compound & symmetry & functional & worst-axis ρ$_{0λ}$ [×10⁻¹⁶ Ω m²] \\
\hline
tetragonal Sc$_{4}$HfRh$_{5}$ & P4/mmm, no. 123 & r2SCAN meta-GGA & 15.2 \\
monoclinic In$_{2}$SnBi$_{3}$ & P2$_{1}$/m, no. 11 & r2SCAN+rVV10 & 16.9 \\
monoclinic Ba$_{2}$AuSn$_{2}$ & C2/m, no. 12 & r2SCAN meta-GGA & 75.8 \\
monoclinic Ba$_{4}$RhAu & P2$_{1}$/c, no. 14 & r2SCAN meta-GGA & 68.5 \\